* ZnGaInO$_4$ (P2/m), Ga-site Ir (IrGa), Ga and Zn ordered in rows, charge +2, atom: Zn with 5 O at 1.94 to 2.29 Å, 3.4 Å from the defect: r2SCAN ΔSCF (remark: such values missed their lab check, which had only other elements) core-level Zn 2p binding-energy shift (relative to the perfect crystal) 0.90 eV, initial-state part of the Zn 2p shift (relative to the perfect crystal) 1.13 eV, final-state (screening) part of the Zn 2p shift (relative to the perfect crystal) -0.23 eV